Computed values

Within detailed balance with unit sticking on optB88-vdW//rev-vdW-DF2, AlH(N(CH3)2)2 adsorbed on Al-terminated Ni2Al3(10-11) (remark: the same calculation in rev-vdW-DF2 missed its lab check on binding energies) is found to have a log10 of the rate constant for desorption in s⁻¹ at 200 °C of -14.6, a log10 of the rate constant for desorption in s⁻¹ at 300 °C of -8.6 and a log10 of the rate constant for desorption in s⁻¹ at 400 °C of -4.4.

Al(C2H5)Cl2* on Al/Ru-terminated RuAl(110) was studied in detailed balance with unit sticking on RPBE//rev-vdW-DF2 (remark: the same calculation in rev-vdW-DF2 missed its lab check on binding energies), where its log10 of the rate constant for desorption in s⁻¹ at 200 °C equals 7.4, its log10 of the rate constant for desorption in s⁻¹ at 300 °C equals 9.2 and its log10 of the rate constant for desorption in s⁻¹ at 400 °C equals 10.5.

Within detailed balance with unit sticking on RPBE//rev-vdW-DF2, Ni(dmap)2 adsorbed on Ni/Si-terminated NiSi(111) (dmap: 1-dimethylamino-2-propoxide) (remark: the same calculation in rev-vdW-DF2 missed its lab check on binding energies; some starts fell apart, so it may be short-lived) is found to have a log10 of the rate constant for desorption in s⁻¹ at 200 °C of -10.9, a log10 of the rate constant for desorption in s⁻¹ at 300 °C of -6.0 and a log10 of the rate constant for desorption in s⁻¹ at 400 °C of -2.6.

Within detailed balance with unit sticking on rev-vdW-DF2, Al(Me-amd)(CH3)2 adsorbed on Al/Cu-terminated θ-CuAl2(101) (Me-amd: N,N'-dimethylacetamidinate) (remark: this method missed its lab check on binding energies) is found to have a log10 of the rate constant for desorption in s⁻¹ at 200 °C of 5.8, a log10 of the rate constant for desorption in s⁻¹ at 300 °C of 8.2 and a log10 of the rate constant for desorption in s⁻¹ at 400 °C of 9.8.

Within detailed balance with unit sticking on rev-vdW-DF2, PH3 adsorbed on Al/Cu-terminated η2-CuAl(001) (axes b < c < a) (remark: this method missed its lab check on binding energies) is found to have a log10 of the rate constant for desorption in s⁻¹ at 200 °C of 8.7, a log10 of the rate constant for desorption in s⁻¹ at 300 °C of 9.7 and a log10 of the rate constant for desorption in s⁻¹ at 400 °C of 10.5.